Crystal & Case & Functional & Remark & Result \\
\hline
Ta segregated at the Σ9 (114)[1-10] symmetric tilt grain boundary in fcc Ir & Ir substitutional site, 0.9 Å off the boundary plane, 1 solute/1.25 nm² & r2SCAN meta-GGA & this method missed its lab check & impurity segregation energy with respect to the substitutional position in bulk Ir (negative = attractive) -0.58 eV \\
Al at the coincidence interface of Ir(111) with N-terminated wurtzite AlN(000-1) & one solute atom per 0.77 nm², matched at 4:3 surface cells, rotated by 30°, AlN strained by 1% and 1% & DFT (PBEsol) & not checked against measurements; an idealized interface, with no sites tried inside the AlN & solute segregation energy to the lowest-energy site from a substitutional site in bulk Ir (negative if bound) -0.78 eV \\